Calculated properties

Task: estimate the DFT (r2SCAN) result for LaY<sub>2</sub>ScSe<sub>4</sub> [P2/m].
Answer: enthalpy of formation -1.98 eV per atom